Simulation summary

revTPSS predicts that CoPdB2 [Amm2] has a DOS within ~0.2 eV of E_F of 0.510 states/eV per atom and an average Fermi velocity of 3.485 10⁵ m/s.

HISS+SOC gives TiPS [Immm] a DOS within ~0.2 eV of E_F of 0.113 states/eV per atom.

r²SCAN+SOC gives La4Pd2Zn2BC [I4/mmm] (-1.2% [100] uniaxial strain) a DOS within ~0.2 eV of E_F of 0.581 states/eV per atom, a strain energy of 0.573 meV/atom and a uniaxial stress σ (positive in tension) of -0.643 GPa.

r²SCAN-L gives Nb2PtPd [P4/mmm] a DOS within ~0.2 eV of E_F of 0.745 states/eV per atom.